{"formula": "CaY8", "sg": "I4/mmm", "case": "neutral N interstitial, 27-atom cell", "xc": "DFT (PBEsol)", "electronic DOS in a window of about ±0.4 eV centered on the Fermi energy [states/eV per atom]": 1.469}
{"formula": "cubic TiMnIrZn", "sg": "F4̄3m, no. 216", "xc": "mBEEF", "calculated E_g [eV]": 0.0}
{"formula": "MgCuP", "sg": "F-43m", "case": "(110) surface, 6.1 Å film", "xc": "DFT-LDA", "ionization potential (IP) [eV]": 4.2}
{"formula": "monoclinic Ca₅MgTe₆", "sg": "C2/m, no. 12", "xc": "r2SCAN meta-GGA", "atomic volume [Å3/atom]": 32}
{"formula": "trigonal NbW₃Se₇Te", "sg": "P3m1, no. 156", "case": "substitutional sulfur impurity at the selenium site (site 4 of 7), substitution level 1/21", "xc": "HSE06+D3(BJ)", "remark": "doubtful: it includes the strain energy of another functional's geometry", "energy of substitution [eV]": -0.6}
{"formula": "tetragonal CsSrCl₃", "case": "(100) surface plane, t_film = 7.8 Å", "xc": "HSE12s", "calculated E_g [eV]": 6.2}
{"formula": "monoclinic ordered Fe₂Se₀.₅S₂.₅", "sg": "C2, no. 5", "xc": "DFT (PBEsol)", "electronic DOS in a window of about ±0.4 eV centered on the Fermi energy [states/eV per atom]": 0.734, "alloy formation enthalpy from the R3̄c parent compounds Fe₂Se₃ and Fe₂S₃ [meV per atom]": 8.440}
{"formula": "monoclinic In₃Al₃N₅P", "sg": "Cm, no. 8", "case": "neutral vacant nitrogen site (site 1 of 5), 36-atom supercell, referenced to the pure elements", "xc": "MACE-MPA-0 (machine-learned potential)", "E_form [eV]": 2.2}
{"formula": "rhombohedral Al₈C₃N₄", "sg": "R3̄m, no. 166", "case": "substitutional magnesium impurity at the aluminum site (next to 3 C), substitution level 1/24", "xc": "r2SCAN meta-GGA", "cell length a [Å]": 3.222, "length of lattice vector c [Å]": 55.54, "mean dopant–neighbour distance over the 3 closest atoms [Å]": 1.996, "relative change in volume per atom [%]": 0.895}
{"formula": "triclinic ordered RbAlSe₁.₅S₀.₅", "sg": "P1, no. 1", "xc": "DFT (PBEsol)", "ΔE_f [eV per atom]": -1.2}
{"formula": "orthorhombic ZrGe", "sg": "Cmcm, no. 63", "case": "(010) surface plane, t_film = 10.1 Å", "xc": "r2SCAN meta-GGA", "surface energy [J/m^2]": 1.5}
{"formula": "NbW3Rh4Ni8", "sg": "I4/mmm", "xc": "DFT (PBEsol)", "ΔE_f [eV per atom]": -0.1}
{"formula": "Ga4Al4Te3Se5", "sg": "P3m1", "case": "Sb substituting for Te (site 1 of 3), 1 in 9", "xc": "optB88-vdW", "remark": "doubtful", "net magnetic moment of the simulation cell (spin only) [μB]": 0.001, "highest spin magnetic moment among all atomic sites [μB]": 0.000}
{"formula": "orthorhombic CaSc₂SiN₄", "sg": "Cmcm, no. 63", "case": "neutral vacant calcium site, 48-atom supercell, referenced to the pure elements", "xc": "r2SCAN meta-GGA", "E_form [eV]": 6.2}
{"formula": "rhombohedral Mg₃RuO₆", "sg": "R3̄, no. 148", "case": "substitutional osmium impurity at the ruthenium site (site 2 of 2), substitution level 1/4", "xc": "PBEsol+DMFT", "highest long-lived on-site d-electron moment in the paramagnetic (PM) phase [μB]": 2.179, "max. instantaneous d moment [μB]": 2.556}
{"formula": "tetragonal AlHfNbO₆", "sg": "P4₂nm, no. 102", "case": "(100) surface plane, t_film = 4.7 Å", "xc": "r2SCAN meta-GGA", "EA [eV]": 4.1}